First-principles data

When the (O(i) + H(i)) complex in beta-gallium oxide (No. 12) (net spin 1 μB at charge 0 and 0 μB at charge -1, in a metastable form at charge -1) is calculated with DD-r2SCAN (remark: one charge is never the lowest (negative U); the host also self-traps holes; such barriers missed their lab check, and real ones can be far lower), the activation barrier for capture of a hole at charge -1, Marcus model is 0.17 eV.

We ran DD-r2SCAN on the (V(Al) + Ga(Al)) complex in AlN (aluminum nitride) (net spin 3 μB at charge 0 and 2 μB at charge -1) (remark: the carrier changes its orbital on the way; such barriers missed their lab check, and real ones can be far lower) and found that its activation barrier for capture of a hole at charge -1, Marcus model is 1.10 eV.

When the (O(N) + B(Si)) complex in β-silicon nitride (on the N site with 3 Si neighbours at a mean 1.73 Å, net spin 0 μB at charge 0 and 1 μB at charge -1) is calculated with r2SCAN (remark: one charge is never the lowest (negative U); from an extrapolated curve; such barriers missed their lab check, and real ones can be far lower), the Marcus activation energy for electron capture by the defect in charge state 0 is 0.22 eV.

We ran HISS on the Mo(Zn) defect in ZnO (zinc oxide) (net spin 0 μB at charge +4 and 1 μB at charge +3) (remark: an unsure charge correction; such barriers missed their lab check, and real ones can be far lower) and found that its Marcus activation energy for electron capture by the defect in charge state +4 is 0.53 eV, its classical barrier for hole capture at charge state +3 (configuration-coordinate diagram) is 0.08 eV and its activation barrier for capture of a hole at charge +3, Marcus model is 0.08 eV.

We ran HSE06 on the (V(O) + Mg(Hf)) complex in HfZrO4 (HZO) (No. 7) (on the O site with 2 Hf + 1 Zr neighbours at a mean 2.11 Å, net spin 1 μB at charge +1 and 0 μB at charge 0) (remark: one charge is never the lowest (negative U); from an extrapolated curve; such barriers missed their lab check, and real ones can be far lower) and found that its Marcus activation energy for electron capture by the defect in charge state +1 is 2.46 eV.

When the Y(Ge) defect in rutile germanium dioxide (net spin 1 μB at charge 0 and 0 μB at charge -1) is calculated with HISS (remark: from an extrapolated curve; such barriers missed their lab check, and real ones can be far lower), the Marcus activation energy for electron capture by the defect in charge state 0 is 1.14 eV, the classical barrier for hole capture at charge state -1 (configuration-coordinate diagram) is 0.05 eV and the activation barrier for capture of a hole at charge -1, Marcus model is 0.05 eV.

When the F(As) defect in GaAs (gallium arsenide) (net spin 1 μB at charge +1 and 0 μB at charge 0) is calculated with r2SCAN (remark: one charge is never the lowest (negative U); it has rearranged away from the named sites; one vibration describes it poorly; from an extrapolated curve; such barriers missed their lab check, and real ones can be far lower), the Marcus activation energy for electron capture by the defect in charge state +1 is 0.01 eV and the activation barrier for capture of a hole at charge 0, Marcus model is 0.13 eV.

We ran r2SCAN on C on La's site in hexagonal La2O3 (P-3m1) (net spin 1 μB at charge 0 and 0 μB at charge -1, in a metastable form at charge 0) (remark: it has rearranged away from the named sites; one charge is never the lowest (negative U); other motions may carry the capture; one vibration describes it poorly; such barriers missed their lab check, and real ones can be far lower) and found that its Marcus activation energy for electron capture by the defect in charge state 0 is 0.04 eV.

When the Ir(In) defect in bixbyite indium oxide (on the In site with 6 O neighbours at a mean 2.18 Å, net spin 1 μB at charge +1 and 0 μB at charge 0) is calculated with r2SCAN (remark: the carrier changes its orbital on the way; the host also self-traps holes; such barriers missed their lab check, and real ones can be far lower), the activation barrier for capture of a hole at charge 0, Marcus model is 0.38 eV.

When the (Pt(Si) + B(Si)) complex in Si (silicon) (net spin 0 μB at charge +1 and 1 μB at charge 0) is calculated with DD-r2SCAN (remark: such barriers missed their lab check, and real ones can be far lower), the Marcus activation energy for electron capture by the defect in charge state +1 is 2.14 eV and the activation barrier for capture of a hole at charge 0, Marcus model is 0.13 eV.

When the (N(O) + N(O)) complex in monoclinic hafnium oxide (No. 14) (on the O site with 4 Hf neighbours at a mean 2.20 Å and the O site with 4 Hf neighbours at a mean 2.20 Å, net spin 1 μB at charge -1 and 0 μB at charge -2, in a metastable form at charge -2) is calculated with HSE06 (remark: one charge is never the lowest (negative U); the pair isn't bound at some charges; the host also self-traps holes; such barriers missed their lab check, and real ones can be far lower), the activation barrier for capture of a hole at charge -2, Marcus model is 0.20 eV.

When Co on Ti's site in anatase TiO2 (I41/amd) (net spin 4 μB at charge -1 and 3 μB at charge -2) is calculated with r2SCAN (remark: a real capture probably passes through an excited state; such barriers missed their lab check, and real ones can be far lower), the Marcus activation energy for electron capture by the defect in charge state -1 is 0.00 eV.

When Ni on Y's site in cubic Y2O3 (Ia-3) (on the Y site with 6 O neighbours at a mean 2.28 Å, net spin 2 μB at charge -1 and 1 μB at charge -2, in a metastable form at charge -2) is calculated with HISS (remark: a lower electronic state was found; a real capture probably passes through an excited state; one vibration describes it poorly; the host also self-traps holes; such barriers missed their lab check, and real ones can be far lower), the activation barrier for capture of a hole at charge -2, Marcus model is 1.64 eV.

When the S(Zn) defect in sphalerite (zinc sulfide) (net spin 1 μB at charge +1 and 0 μB at charge 0) is calculated with DD-r2SCAN (remark: the carrier changes its orbital on the way; such barriers missed their lab check, and real ones can be far lower), the activation barrier for capture of a hole at charge 0, Marcus model is 0.05 eV.